DFT results

formula  symmetry  system  functional  remark  result
PbO  No. 26  -  G0W0@r²SCAN (with r²SCAN's spin-orbit coupling added)  -  calculated least direct gap by G0W0 with spin-orbit coupling 2.95 eV; calculated excess of the least direct gap over the band gap by G0W0 with spin-orbit coupling 0.23 eV
NaLi2SF  P3m1  -  r²SCAN+rVV10  -  magnetic moment 0.00 μB per atom
ordered RaSrTa1.5Nb0.5O7  No. 25  -  hybrid DFT (HSE06)  -  calculated band gap with spin-orbit coupling 3.08 eV; density 7.60 g/cm³; energy above competing phases -3 meV/atom
Ca2AlTaO6  P21/c  -  DFT (r2SCAN)  without LO-TO splitting  highest zone-center phonon 851 cm⁻¹
CeNi3  No. 194  -  r²SCAN+rVV10  -  density 9.37 g/cm³; energy above competing phases 83 meV/atom; cohesive energy 5.01 eV/atom; states at Fermi level 0.24 per eV per atom
AgCuAl2O4  No. 187  -  hybrid DFT (HSE06)  -  calculated band gap 2.44 eV
NaCrTiO4  No. 59  -  hybrid DFT (HSE06)  -  calculated band gap 3.71 eV
LiNiBi  No. 62  (101) surface plane  DFT (r2SCAN)  -  adsorption energy of whole H2 in r2SCAN -0.10 eV
ZnBeI4  No. 62  -  r²SCAN+rVV10  -  magnetic moment 0.00 μB per atom
PdZnAl4As4  No. 82  -  DFT (r2SCAN)  -  formation energy -0.37 eV per atom
Ti5Os2O2  No. 123  -  DFT (r2SCAN)  -  volume 12.7 Å³ per atom
MnSc4AlNb6O24  No. 2  element: O  DFT (r2SCAN)  -  energy of a vacancy of O in a face 4.17 eV